Calculated properties

Crystal	Space group	System	Method	Remark	Result
Al₄Co₂TaTi	#25	neutral Co on the Ta site, simulation box of 32 atoms	HSEsol+SOC	-	density of states within about 0.4 eV of the Fermi level 0.326 states/eV per atom
HfNbZn₈Zr₂	#8	-	GGA-PBEsol	-	density of states within about 0.4 eV of the Fermi level 0.894 states/eV per atom
Al₂GaN₂P	#156	-	r2SCAN+SOC	-	density of states within about 0.4 eV of the Fermi level 0.038 states/eV per atom
C₆Hf₅Ti	#123	-	GGA-PBEsol	-	density of states within about 0.4 eV of the Fermi level 0.151 states/eV per atom
ZrNbV4	F-43m	Mn substituting for V, 1 in 16	rMS-RPBEl	-	density of states within about 0.4 eV of the Fermi level 1.397 states/eV per atom
ScPt12Sn3	P4/mmm	-	HSE06	-	density of states within about 0.4 eV of the Fermi level 0.346 states/eV per atom
A15 niobium-tin	-	substitutional Au impurity at the Sn site, 1/8 substitution	HSEsol	-	density of states within about 0.4 eV of the Fermi level 0.873 states/eV per atom
MnFe2Si	Fm-3m	Pb substituting for Mn, 1 in 8	r²SCAN	doubtful	density of states within about 0.4 eV of the Fermi level 0.548 states/eV per atom; spin polarisation near the Fermi level 51.67 %; net spin moment of the cell 20.93 μB; largest spin moment on one atom 3.054 μB
PtTe	#166	substitutional Sn impurity at the Pt site, x_Sn = 12.5%	HSE06+D3(BJ)	-	density of states within about 0.4 eV of the Fermi level 0.382 states/eV per atom
La3In5	Cmcm	Ga substituting for In (site 2 of 3), 5% Ga	r²SCAN	-	density of states within about 0.4 eV of the Fermi level 0.684 states/eV per atom
Ir2Co3	I4/mmm	Fe substituting for Ir, 1 in 10	GGA-PBEsol	-	density of states within about 0.4 eV of the Fermi level 1.240 states/eV per atom; spin polarisation near the Fermi level -26.73 %; net spin moment of the cell 25.47 μB; largest spin moment on one atom 2.289 μB
Co₄Ir₂MoTa	#38	substitutional Re impurity at the Mo site, 1/4 substitution	r²SCAN	-	density of states within about 0.4 eV of the Fermi level 0.627 states/eV per atom; spin polarisation near the Fermi level -15.33 %; net spin moment of the cell 13.25 μB; largest spin moment on one atom 1.272 μB